Simulation summary

Q: What does TASK give for YLuAg<sub>2</sub>Te<sub>4</sub> in P-3m1 (SL with (m, n) = (1, 1))?
A: The hole effective mass (harmonic mean over directions) is 0.277 mₑ.